Crystal; System; Theory; Remark; Result
an O vacancy with 2 N in place of 2 O beside it near the interface of amorphous SiO2 on amorphous InGaZnO4; 1.3 Å into the amorphous InGaZnO4 from interface 1; HISS; "one site in one model; a metastable level in HSE06; the glass itself may hold the carrier; includes a wider rearrangement of the stack; an unsure charge correction; the same calculation in HSE06 missed its lab check"; E_t − E_v (+2/+1), a-InGaZnO4 2.70 eV
oxygen vacancy with 2 incorporated fluorine atoms near the interface of amorphous Al2O3 on amorphous InGaZnO4; 0.7 angstroms inside the InGaZnO4 (amorphous) from interface 2; TASK; "one site in one model; a metastable level in HSE06; the same calculation in HSE06 missed its lab check"; "E_t − E_v (+2/+1), a-InGaZnO4 0.11 eV; E_t − E_v (+1/0), a-InGaZnO4 0.40 eV"